Simulation summary

Task: estimate the GGA-PBEsol result for a (1 0 1)-oriented NiCu4Al5 surface in P4/mmm (film 11.6 angstroms in thickness).
Answer: work function Φ 4.51 eV

Task: estimate the HISS result for a (001) film of Au3Ag6In2 (about 10 Å thick (on the ordered crystal's own axes), with Co for the outermost Ag) (remark: doubtful).
Answer: work function Φ 4.24 eV